Simulation summary

Calculations on a free-standing (001) film of 6 cation layers cut from polar orthorhombic (Pca21) ZrO2 (polar axis c, with 1 × (F⁻ added on the positive face and H⁺ added on the negative face) per 27 Å² cell) with HSE06 on r²SCAN+rVV10 geometries (remark: not checked against measurements; rough, as the bare film leaves this phase) yield an energy of reaction of the pristine film with HF, per charge pair formed on its faces (negative if exothermic) of -0.673 eV.